Simulation summary

r2SCAN+rVV10 run on ferroelectric orthorhombic zirconium(IV) oxide, (100) slab, 10.6 Å film (remark: doubtful: the cells may differ in a second way, such as a distortion that only some of them made, so their differences needn't come from the stated change) finished: surface formation energy = 1.70 J m⁻²; vs experiment: ZrO2 (monoclinic, P21/c): mean surface energy 3.4 J/m² (surface enthalpy, anhydrous surface, averaged over facets, calorimetry on nanoparticles)
DFT (LDA) run on Zn4S3Se in Cm, (010) surface, 5.9 Å film (remark: doubtful: it includes the strain energy of another functional's geometry) finished: surface formation energy = 0.70 J m⁻²
DFT-PBE run on ordered MgSn0.5Ge0.5N2 in Pc finished: cell length a = 5.382 angstrom, unit-cell edge length b = 6.819 angstrom, c lattice constant = 5.743 angstrom, angle β between the conventional lattice vectors a and c = 90.02 degrees
DFT-PBE run on ordered Na0.5Li0.5AlO2 in C2/m, (010) slab, 4.3 Å film finished: IP = 4.91 eV
EAM (force field) run on Au2Cu5 in C2/m, (100) surface, 13.1 Å film finished: surface formation energy = 1.68 J m⁻²
DFT-r2SCAN run on trirutile-type lithium hexafluorotitanate, substitutional bismuth impurity at the titanium site (Bi_Ti), 1 in 4 finished: substitutional energy = 8.22 eV
DFT-PBE run on MoReSe4 in Pmma, 2D slab, 1 layer finished: workfunction = 4.28 eV
DFT-PBEsol run on Pt5Ga3 in Cmmm, neutral platinum monovacancy (V_Pt) (next to 6 Ga and 6 Pt), 32-atom cell, Ga-rich finished: energy of formation = 0.38 eV